When Ba4Sr6PdPt [C2/m] is calculated with PET-OMAD-S (machine-learned potential), the cell volume per atom is 47.2 Å3/atom.